First-principles data

Within MACE-MPA-0 (machine-learned potential), Mn₃Co₃Al₅Ge in Cmm2 is found to have a shear modulus (Hill average) of 79.12 GPa, a Young's modulus (Hill average) of 199.2 GPa, a Poisson's ratio (Hill average) of 0.259, a longitudinal speed of sound in a polycrystal of 6.285 km/s, a transverse speed of sound in a polycrystal of 3.585 km/s and an elastic Debye temperature of 513.2 K.
AgVF₆ in R3̄ was studied in DFT (r2SCAN), where its shear modulus (Hill average) equals 8.78 GPa, its Young's modulus (Hill average) equals 22.98 GPa, its elastic constant C11 equals 32.90 GPa, its elastic constant C12 equals 9.36 GPa and its elastic constant C13 equals 16.40 GPa.